Calculated properties

When hexagonal La₃PtRh₂Sn₃ in P6̄2m is calculated with r2SCAN meta-GGA, the DOS within ~0.2 eV of EF is 0.550 states/eV per atom. When hexagonal Cu₃Sn(112̄0) surface in P6₃/mmc (8.2-Å-thick slab) is calculated with r2SCAN meta-GGA, the DOS within ~0.2 eV of EF is 0.398 states/eV per atom. When orthorhombic Al₄MoRu(010) surface in Cmmm (16.9-Å-thick slab) is calculated with WC, the DOS within ~0.2 eV of EF is 0.632 states/eV per atom. When rhombohedral AgAu₂RhSc₄(112̄0) surface in R3̄m (7.1-Å-thick slab) is calculated with HSE03, the DOS within ~0.2 eV of EF is 0.599 states/eV per atom. We ran vdW-DF2 on a (110) slab of Au₅CuSn₄ (thickness of about 12 Å, with substitution of the outermost Sn by In) and found that its DOS within ~0.2 eV of EF is 0.399 states/eV per atom. When rhombohedral AgBa₂Sr(112̄0) surface in R3m (9.0-Å-thick slab) is calculated with HSE06 hybrid DFT, the DOS within ~0.2 eV of EF is 1.155 states/eV per atom. When tetragonal GeRhRuTa(100) surface in I4̄m2 (6.0-Å-thick slab) is calculated with GGA-PBEsol, the DOS within ~0.2 eV of EF is 0.829 states/eV per atom. When monoclinic MnS₄TiV(010) surface in Cm (8.1-Å-thick slab) is calculated with GGA-PBEsol (remark: doubtful), the DOS within ~0.2 eV of EF is 0.741 states/eV per atom, the spin polarization near the Fermi level is 1.34 % and the maximum spin magnetic moment on a single atom is 3.227 μB. We ran DFT-LDA on tetragonal PtRuW₂(100) surface in I4/mmm (5.8-Å-thick slab) and found that its DOS within ~0.2 eV of EF is 1.104 states/eV per atom. We ran HISS+SOC on trigonal AuNiSbSn(112̄0) surface in P3m1 (6.2-Å-thick slab) and found that its DOS within ~0.2 eV of EF is 0.442 states/eV per atom. We ran GGA-PBEsol on SrMg2PtGa in I4mm and found that its DOS within ~0.2 eV of EF is 0.523 states/eV per atom. We ran HSE06 hybrid DFT on the (110) surface of La3Zn2Al in P4/mmm (7.8 Å film) (remark: doubtful) and found that its DOS within ~0.2 eV of EF is 0.622 states/eV per atom. When tetragonal Ag₈Sc in I4/mmm is calculated with LDA (VWN), the DOS within ~0.2 eV of EF is 0.463 states/eV per atom. When tetragonal NiGe (nickel germanide) in P4/nmm is calculated with GGA-PBEsol, the DOS within ~0.2 eV of EF is 0.318 states/eV per atom and the Fermi-surface average of vF is 6.070 10⁵ m/s. When BaPt2Al2 in P4/nmm is calculated with r2SCAN meta-GGA, the DOS within ~0.2 eV of EF is 0.539 states/eV per atom. We ran DFT-LDA on a (001) slab of MgNiSc (thickness: approx. 8 Å, indexing: ordered cell, substitution: Zn for outermost Mg) and found that its DOS within ~0.2 eV of EF is 0.887 states/eV per atom. When the (001) surface of MgGaAs in C2 (7.5 Å film) is calculated with WC, the DOS within ~0.2 eV of EF is 0.054 states/eV per atom. When trigonal N₄Ta₂TiW(112̄0) surface in P3m1 (5.8-Å-thick slab) is calculated with GGA-PBEsol, the DOS within ~0.2 eV of EF is 0.685 states/eV per atom. When tetragonal IrSi₃U(100) surface in I4mm (4.1-Å-thick slab) is calculated with r2SCAN meta-GGA, the DOS within ~0.2 eV of EF is 0.552 states/eV per atom, the spin polarization near the Fermi level is 21.05 % and the maximum spin magnetic moment on a single atom is 2.394 μB. When the (11-20) surface of Mo3Co2NiSi3 in P3m1 (7.6 Å film) is calculated with r2SCAN meta-GGA, the DOS within ~0.2 eV of EF is 0.687 states/eV per atom. We ran optB86b-vdW on tetragonal NiPt₂(100) surface in I4/mmm (8.1-Å-thick slab) and found that its DOS within ~0.2 eV of EF is 1.805 states/eV per atom, its spin polarization near the Fermi level is -34.04 % and its maximum spin magnetic moment on a single atom is 0.888 μB. When monoclinic Ag₈ScZn₂(110) surface in C2/m (11.9-Å-thick slab) is calculated with HSEsol, the DOS within ~0.2 eV of EF is 0.332 states/eV per atom. When a (010) film of Zr2O (about 8 Å thick, with Hf for the outermost Zr) is calculated with HSE06 hybrid DFT, the DOS within ~0.2 eV of EF is 0.673 states/eV per atom. When a (100) slab of Cu₈Pd (roughly 12 Å in thickness, a {110} face of the cubic parent, outermost copper substituted with zinc) is calculated with GGA-PBEsol, the DOS within ~0.2 eV of EF is 0.336 states/eV per atom. When a (0001) slab of AgRu₂Y₄ (thickness: approx. 8 Å, indexing: ordered cell, substitution: Er for outermost Y) is calculated with GGA-PBEsol, the DOS within ~0.2 eV of EF is 2.699 states/eV per atom, the spin polarization near the Fermi level is -80.38 % and the maximum spin magnetic moment on a single atom is 2.498 μB. When trigonal Nb₂Ta₆Ti in P3̄m1 is calculated with GGA-PBEsol, the DOS within ~0.2 eV of EF is 1.389 states/eV per atom. We ran GGA-PBEsol on the (110) surface of K2CuO2 in I4/mmm (10.9 Å film) and found that its DOS within ~0.2 eV of EF is 0.848 states/eV per atom, its spin polarization near the Fermi level is -99.84 % and its maximum spin magnetic moment on a single atom is 0.408 μB. When rhombohedral Ag₆Al(0001) surface in R3̄ (11.6-Å-thick slab) is calculated with DFT-LDA, the DOS within ~0.2 eV of EF is 0.340 states/eV per atom. We ran GAM on orthorhombic NbPt(100) surface in Pmma (11.5-Å-thick slab) and found that its DOS within ~0.2 eV of EF is 1.029 states/eV per atom. When SrCa2Al in P4mm is calculated with r2SCAN+rVV10, the DOS within ~0.2 eV of EF is 0.742 states/eV per atom and the Fermi-surface average of vF is 4.098 10⁵ m/s. When a (10-10) film of LaPtPdIn (about 8 Å thick) is calculated with rMS-RPBEl, the DOS within ~0.2 eV of EF is 0.577 states/eV per atom. When orthorhombic ordered PtGe₀.₅Si₀.₅(100) surface in Pmc2₁ (9.1-Å-thick slab) is calculated with HSE06 hybrid DFT, the DOS within ~0.2 eV of EF is 0.251 states/eV per atom.